Task: estimate the DFT (LDA) result for a sheet of HfZrSe2Te2 (space group Pm) (2 layers).
Answer: work function 5.12 eV

Q: What does WC give for the (100) facet of tetragonal BaPtSi3 (space group I4mm) (8.8 Å thin film)?
A: The work function is 3.36 eV.